DFT results

InSiTa (P4/nmm) by DFT-r2SCAN -> volume 18.5 Å³ per atom
YHf2VO8 (I222) by DFT-r2SCAN -> density 7.44 g/cm³, cohesive energy 7.16 eV/atom
HfRaSe3 (C2/m) by DFT-r2SCAN -> magnetic moment 0.00 μB per atom
BaO7Te2 (P212121) by DFT-HSE06 -> computed least direct gap 3.15 eV
Pt2Zn (I4/mmm) by DFT-r2SCAN -> computed band gap 0.00 eV
Ba2BrP7 (0 1 0) surface (P21/m) by DFT-r2SCAN -> surface energy 0.32 J/m²
spinel GeNi2O4 by r2SCAN+U -> volume 10.0 Å³ per atom
GaMo3Si5 (P3221) by DFT-r2SCAN -> shear modulus 162 GPa, Young's modulus 388 GPa